DFT results

PET-OMat-S (machine-learned potential) gives an iron dopant on a bismuth site (site 4 of 4) in Bi$_8$Te$_3$ [C2/m] (sublattice concentration 1/24) (remark: doubtful: it includes the strain energy of another functional's geometry) a ΔE$_{sub}$ of 2.56 eV.
r2SCAN predicts that a tin dopant on an arsenic site in Pd$_5$VAs [P4/mmm] (sublattice concentration 1/4) has a ΔE$_{sub}$ of 0.27 eV.
MACE-MPA-0 (machine-learned potential) predicts that a tellurium dopant on an antimony site in Cu$_3$SbS$_4$ [Pmn2$_1$] (sublattice concentration 1/4) has a ΔE$_{sub}$ of 0.90 eV.
HSE06 gives a hafnium dopant on a tantalum site in tantalum dioxyfluoride (TaO$_2$F) [Imma] (sublattice concentration 1/8) (remark: doubtful) a ΔE$_{sub}$ of 1.60 eV.
HSE06 predicts that a manganese dopant on a cadmium site in stannite-type SnCdCu$_2$Te$_4$ (sublattice concentration 1/4) (remark: doubtful: it includes the strain energy of another functional's geometry) has a ΔE$_{sub}$ of -0.24 eV.
PBEsol predicts that Cd substituting for In (next to 3 P and 1 Sb) in In3Al3P5Sb [Pm] (1 in 6) has a ΔE$_{sub}$ of 0.45 eV.
r2SCAN gives a gallium dopant on a cobalt site (next to 6 Co, 2 Ni and 4 Pd) in Ni$_4$PdCo$_3$ [Pmm2] (sublattice concentration 1/12) a ΔE$_{sub}$ of -0.83 eV.
PBEsol gives a selenium dopant on a silicon site in α-cristobalite silicon dioxide (sublattice concentration 1/8) a ΔE$_{sub}$ of 7.76 eV.
r2SCAN gives a bismuth dopant on a lead site (8-fold site) in Pb$_4$Th$_5$ [P6$_3$/mcm] (sublattice concentration 1/16) a ΔE$_{sub}$ of -0.54 eV.
r2SCAN gives a scandium dopant on a lutetium site in LuO$_2$ [C2/m] (sublattice concentration 1/8) a ΔE$_{sub}$ of 0.28 eV.
LDA gives a potassium dopant on a calcium site in titanite-type CaGe$_2$O$_5$ [C2/c] (sublattice concentration 1/4) (remark: doubtful: it includes the strain energy of another functional's geometry) a ΔE$_{sub}$ of 5.59 eV.
PET-MAD-S 1.6 (machine-learned potential) predicts that Sb substituting for S (site 1 of 4) in Hf2ZrNbS8 [P-3m1] (1 in 24) (remark: doubtful: it includes the strain energy of another functional's geometry) has a ΔE$_{sub}$ of 3.37 eV.
r2SCAN+rVV10 gives a zinc dopant on a niobium site in 1T-niobium disulphide (sublattice concentration 1/9) a ΔE$_{sub}$ of 2.60 eV.
PBEsol gives Ag substituting for Rh in Sc3Rh2In3 [P-62m] (1 in 6) (remark: doubtful) a ΔE$_{sub}$ of 0.89 eV.
HSE06 gives a lithium dopant on a palladium site in Al$_3$Pd$_3$PtGe [R3] (sublattice concentration 1/12) (remark: doubtful: it includes the strain energy of another functional's geometry) a ΔE$_{sub}$ of 1.47 eV.
LDA gives a phosphorus dopant on a tellurium site (site 2 of 2) in Ga$_2$InTeSe$_2$ [P3m1] (sublattice concentration 1/8) (remark: doubtful: it includes the strain energy of another functional's geometry) a ΔE$_{sub}$ of 0.85 eV.
r2SCAN+rVV10 predicts that B substituting for C in Mg2Ti4CN [P-3m1] (1 in 4) has a ΔE$_{sub}$ of 1.53 eV.
HSE06 predicts that a bismuth dopant on a tin site (7-fold site) in Sn$_7$Ru$_3$ [Im$\bar{3}$m] (sublattice concentration 1/28) (remark: doubtful: it includes the strain energy of another functional's geometry) has a ΔE$_{sub}$ of 0.27 eV.
HSE06 predicts that a copper dopant on a silver site in SnHgAg$_2$Se$_2$Te$_2$ [C2] (sublattice concentration 1/8) has a ΔE$_{sub}$ of -0.10 eV.
MACE-MPA-0 (machine-learned potential) predicts that C substituting for N in Sr4N2BrI [R-3m] (1 in 8) has a ΔE$_{sub}$ of 2.97 eV.
r2SCAN gives Fe substituting for Rh in ZrRhP [Pnma] (1 in 8) a ΔE$_{sub}$ of 1.50 eV.
MACE-MPA-0 (machine-learned potential) predicts that an aluminum dopant on a zinc site in ZnCdMgSe$_3$ [Imm2] (sublattice concentration 1/5) has a ΔE$_{sub}$ of 0.19 eV.
LDA predicts that a ruthenium dopant on a tantalum site in PdTa$_2$S$_6$ [C2/m] (sublattice concentration 1/6) (remark: doubtful: it includes the strain energy of another functional's geometry) has a ΔE$_{sub}$ of 3.03 eV.
PBEsol gives a ruthenium dopant on an iron site in Pt$_2$CoFe [Cmmm] (sublattice concentration 1/8) a ΔE$_{sub}$ of 0.85 eV.
PBEsol gives Ga substituting for Cr in Cr3Ge [Pm-3n] (1 in 24) a ΔE$_{sub}$ of 1.51 eV.
r2SCAN predicts that a chlorine dopant on an iodine site in CsH$_2$I [Pmmn] (sublattice concentration 1/8) has a ΔE$_{sub}$ of -0.60 eV.
LDA gives a zirconium dopant on a hafnium site in Co$_4$VHf [F$\bar{4}$3m] (sublattice concentration 1/4) (remark: doubtful: it includes the strain energy of another functional's geometry) a ΔE$_{sub}$ of 0.22 eV.
r2SCAN predicts that a tungsten dopant on a niobium site in NbAsTe [C2/m] (sublattice concentration 1/10) has a ΔE$_{sub}$ of 2.16 eV.
PBEsol predicts that a gadolinium dopant on a calcium site in scheelite-type calcium molybdate (sublattice concentration 1/4) has a ΔE$_{sub}$ of -0.26 eV.
PET-OMAD-S (machine-learned potential) predicts that a hafnium dopant on a strontium site in YSr$_4$Se$_5$ [I4/m] (sublattice concentration 1/16) has a ΔE$_{sub}$ of 3.22 eV.
vdW-DF-C09 predicts that a lead dopant on a platinum site in diplatinum silicide (Pt$_2$Si) [I4/mmm] (sublattice concentration 1/16) (remark: doubtful: it includes the strain energy of another functional's geometry) has a ΔE$_{sub}$ of 3.93 eV.
PET-OMat-S (machine-learned potential) gives a chlorine dopant on a tellurium site in Nb$_2$Se$_3$Te [P$\bar{6}$m2] (sublattice concentration 1/6) (remark: doubtful: it includes the strain energy of another functional's geometry) a ΔE$_{sub}$ of -1.61 eV.